First-principles data

According to DFT (r2SCAN), Ga₈P₄As₃Sb (P3m1) ([112̄0] axis strained uniaxially by +2%) (remark: doubtful: the k-mesh, or the interpolation on it, may be too coarse) has a shortest Sb–X distance (X in the first shell) of 2.543 Å and a maximum first-shell bond length around antimony of 2.647 Å.
According to DFT (r2SCAN), GaIn₅As₂Sb₄ (Pm) has a shortest Sb–X distance (X in the first shell) of 2.956 Å and a maximum first-shell bond length around antimony of 3.130 Å.